Calculated properties

rutile TiO2 in P42/mnm, (001) surface, 8.9 Å film
functional: DFT-PBE
surface energy γ: 0.99 J m⁻²
expt.: TiO2 (rutile, P42/mnm): mean surface energy = 2.2 J/m² (surface enthalpy)

rhombohedral RuIr (11-20) surface in R-3m, 5.4 Å film
functional: PET-MAD-S 1.6 (machine-learned potential)
surface energy γ: 3.21 J m⁻²

rock-salt hafnium nitride (001) surface, 20.4 Å film
functional: DFT-r2SCAN
remark: doubtful: it includes the strain energy of another functional's geometry
surface energy γ: 1.71 J m⁻²

VSi2 in Fddd, (001) surface, 12.5 Å film
functional: DFT-PBE
remark: doubtful: it includes the strain energy of another functional's geometry
surface energy γ: 1.94 J m⁻²

anti-NiAs-type niobium nitride (10-10) surface, 10.2 Å film
functional: r2SCAN+rVV10
remark: doubtful: it includes the strain energy of another functional's geometry
surface energy γ: 2.80 J m⁻²

orthorhombic tantalum(V) nitride (Ta3N5) in Cmcm, (010) face, 10.2 Å film
functional: WC
surface energy γ: 1.65 J m⁻²

monoclinic Sc3In2N5 (100) surface in C2/m, 9.3 Å film
functional: rev-vdW-DF2
remark: doubtful: it includes the strain energy of another functional's geometry
surface energy γ: 3.08 J m⁻²

trigonal HfTiVN3 (11-20) surface in P3m1, 9.2 Å film
functional: PET-OMat-S (machine-learned potential)
surface energy γ: 2.26 J m⁻²

rhombohedral aluminum carbide (11-20) surface, 6.7 Å film
functional: DFT (LDA)
remark: doubtful: it includes the strain energy of another functional's geometry
surface energy γ: 2.05 J m⁻²

B1 rubidium bromide (110) surface, 14.5 Å film
functional: DFT-PBE
remark: doubtful: it includes the strain energy of another functional's geometry
surface energy γ: 0.19 J m⁻²

AgCuAs2S2 in Pmn21, (100) surface, 5.7 Å film
functional: DFT-PBEsol
surface energy γ: 0.37 J m⁻²

orthorhombic AgTlSe (010) surface in Pnma, 11.5 Å film
functional: PET-MAD-S 1.6 (machine-learned potential)
surface energy γ: 0.31 J m⁻²

orthorhombic ZrTiN (010) surface in Cmmm, 15.4 Å film
functional: DFT (LDA)
remark: doubtful: it includes the strain energy of another functional's geometry
surface energy γ: 2.93 J m⁻²

orthorhombic MoFe (010) surface in Cmme, 4.2 Å film
functional: PET-OMat-S (machine-learned potential)
surface energy γ: 2.43 J m⁻²

NaLaO2 in R-3m, (11-20) surface, 5.4 Å film
functional: DFT-r2SCAN
surface energy γ: 1.27 J m⁻²

orthorhombic Mg2Cu2SnSb (100) surface in Pmn21, 6.5 Å film
functional: PET-OMat-S (machine-learned potential)
surface energy γ: 0.82 J m⁻²

rhombohedral GaInN2 (10-10) surface in R-3m, 5.4 Å film
functional: DFT (LDA)
remark: doubtful: it includes the strain energy of another functional's geometry
surface energy γ: 2.14 J m⁻²

NiAs-type CrTe in P63/mmc, (11-20) surface, 4.0 Å film
functional: DFT-r2SCAN
remark: doubtful: it includes the strain energy of another functional's geometry
surface energy γ: 0.28 J m⁻²

monoclinic Te8S (100) surface in C2, 3.7 Å film
functional: DFT-PBEsol
surface energy γ: 0.19 J m⁻²

orthorhombic In2AlPSb2 (010) surface in Imm2, 11.0 Å film
functional: MACE-MPA-0 (machine-learned potential)
surface energy γ: 0.47 J m⁻²

α-cristobalite silica (001) surface in P43212, 7.0 Å film
functional: MACE-MPA-0 (machine-learned potential)
surface energy γ: 1.91 J m⁻²
expt.: SiO2 (phase not stated): mean surface energy = 0.307 J/m² (silica)

hexagonal molybdenum phosphide (11-20) surface, 9.7 Å film
functional: PW91
remark: doubtful: it includes the strain energy of another functional's geometry
surface energy γ: 2.37 J m⁻²

trigonal In6As3SbP2 (10-10) surface in P31m, 12.9 Å film
functional: AM05
remark: doubtful: it includes the strain energy of another functional's geometry
surface energy γ: 0.49 J m⁻²

tetragonal Ca4AsSbO (100) surface in I4mm, 11.4 Å film
functional: DFT-PBEsol
surface energy γ: 0.91 J m⁻²